First-principles data

At the HSEsol+SOC level, Au2 Cs1 Rb1(110) (Amm2, No. 38) (12.1 Å film) shows an E_vac − E_CBM of 2.18 eV.
At the HISS level, Zr at the Sc position in a sheet of Sc1 Se2 (1 in 12) shows an E_vac − E_CBM of 4.71 eV.
At the HSE level, the (010) surface of TiVO4 (P21/m) (11.0 Å film) shows an E_vac − E_CBM of 4.47 eV.
At the r2SCAN+D3(BJ) level, a two-dimensional crystal of Br4 Mg1 Pb1 (P2/m, No. 10) (2 layers) shows an E_vac − E_CBM of 3.46 eV.